DFT results

Task: estimate the PBE0@PBE result for CdSnSiGeO7 (space group P1, triclinic).
Answer: computed direct band gap 4.746 eV

Q: What does PBE give for RuNiAl2 (space group P4/mmm, tetragonal) (+3% biaxial strain in the (001) plane, other dimensions held)?
A: The mean nearest-neighbour distance is 2.608 Å, the minimum first-shell coordination distance d_min of Al is 2.604 Å and the distance from aluminum to the furthest atom in its first coordination sphere is 3.092 Å.

Task: estimate the PBEsol result for cubic caesium cadmium chloride (+3% biaxial strain in the (001) plane, other dimensions held).
Answer: mean nearest-neighbour distance 2.863 Å, minimum first-shell coordination distance d_min of Cl 2.604 Å and distance from chlorine to the furthest atom in its first coordination sphere 2.683 Å

Q: What does PET-OMAD-S+D3(BJ) (machine-learned potential) give for Mg3ZnS4 (space group Pm-3m, cubic) (-1.5% biaxial strain in the (001) plane)?
A: The lowest optical phonon frequency at Γ (imaginary shown as negative) is 55.60 cm^-1.

Q: What does rev-vdW-DF2 give for CrPtS4 (space group P2/m) (-1.5% uniaxial strain along [001])?
A: The near-Fermi-level density of states (DOS, window half-width ≈ 0.2 eV) is 0.445 states/eV per atom, the spin polarisation near the Fermi level is 40.78 %, the largest single-site spin moment (m_max) is 2.490 μB, the E(ε) − E(0) is 1.399 meV per atom and the σ (uniaxial, tension positive) is -1.585 GPa.

Q: What does HSE06 give for a sheet of ScBCO (remark: doubtful)?
A: The ionization energy is 4.89 eV.

Q: What does PET-MAD-S 1.6+D3(BJ) (machine-learned potential) give for MgZnO2 (space group P-4m2, tetragonal) (+2.4% biaxial strain in the (100) plane) (remark: without LO-TO splitting)?
A: The highest-frequency Γ mode without LO–TO splitting is 534 cm^-1.

Task: estimate the RPBE result for Cu4SiCO6 (space group C2, monoclinic).
Answer: cell volume per atom 15.3 Å3/atom

Measurements on Cu (phase not stated) find a band gap of 0 eV (a metal, no gap).
Q: What does PW91 give for bcc copper?
A: The computed VBM–CBM gap is 0.00 eV.

Q: What does r2SCAN give for Li3VO3 (space group Fmm2, orthorhombic)?
A: The net spin moment is 0.07 μB per atom.

Task: estimate the optB88-vdW result for Ge4S7Se (space group R3m, rhombohedral).
Answer: computed VBM–CBM gap 0.00 eV

Q: What does PET-MAD-S 1.6 (machine-learned potential) give for In2GaN3 (space group P3m1, trigonal)?
A: The elastic stiffness constant C44 is 54.21 GPa.

In the lab, MgSe (zinc blende, F-43m) shows a band gap of 4.05 eV (300 K).
Task: estimate the GW (G₀W₀@PBEsol) result for rock salt magnesium selenide.
Answer: computed VBM–CBM gap 2.86 eV

Task: estimate the LDA result for Li6O2ClBr (space group P4/mmm, tetragonal) (+2% biaxial strain in the (001) plane, other dimensions held) (remark: doubtful).
Answer: harmonic mean of the directional hole effective masses 1.083 m_e

Q: What does LDA give for Rb2Na2PBr (space group P4mm, tetragonal)?
A: The Hill shear modulus is 8.83 GPa, the E_VRH is 23.22 GPa, the elastic stiffness constant C11 is 42.23 GPa, the elastic stiffness constant C12 is 3.60 GPa, the elastic stiffness constant C13 is 16.63 GPa and the elastic stiffness constant C33 is 30.04 GPa.

Q: What does PET-MAD-S 1.6 (machine-learned potential) give for BST50 (space group P4/mmm, tetragonal) (-2% biaxial strain in the (110) plane)?
A: The E(ε) − E(0) is 11.90 meV per atom and the average in-plane stress (σ_xx + σ_yy)/2 (tensile > 0) is -7.969 GPa.